{"formula": "gas-phase dissociation Co(CO)(NO)(SMe2) → Co(CO)(SMe2) + NO", "xc": "B2GP-PLYP-D3(BJ)//ωB97X-D3(BJ)", "remark": "not checked against measurements; spin-contaminated; an electronic state is unsure", "dissociation energy at 0 K [eV]": 2.26}
{"formula": "hydroxylated monoclinic HfO2(-111) surface (2.3 terminal OH/nm², 2.3 bridging OH/nm²)", "case": "C atom (bonded to H and 2 N; C-N 1.33 Å) of intact adsorbed 1,2,4-triazole, coverage 0.76 per nm²", "xc": "r²SCAN ΔSCF on r²SCAN+rVV10 geometries", "remark": "not checked against measurements", "core-level C 1s binding-energy shift (relative to C bonded to H and 2 N in gaseous triazole, 1.32 and 1.34 Å from its heavy neighbours) [eV]": -0.67, "initial-state part of the C 1s shift (relative to C bonded to H and 2 N in gaseous triazole, 1.32 and 1.34 Å from its heavy neighbours) [eV]": 0.57, "final-state (screening) part of the C 1s shift (relative to C bonded to H and 2 N in gaseous triazole, 1.32 and 1.34 Å from its heavy neighbours) [eV]": -1.24}
{"formula": "the reaction SiIN(C(CH3)(NCH3))(CH3)* → SiN(C(CH3)(NCH3))(CH3)* + I* on Si-terminated CoSi2(111)", "xc": "rev-vdW-DF2", "Si-I separation at the saddle point for the dissociating bond [angstrom]": 3.16, "magnitude of the TS imaginary frequency with the slab atoms held fixed [cm-1]": 28, "q_Bader(ads) at the TS [e]": -0.31, "ZPE(TS) − ZPE(reactant state) [eV]": -0.02}
{"formula": "the gas-phase dissociation BCl3(NMe3) → BCl2(NMe3) + Cl", "xc": "PBE0-D3(BJ)//ωB97X-D3(BJ)", "remark": "not checked against measurements", "dissociation energy at 0 K [eV]": 4.84}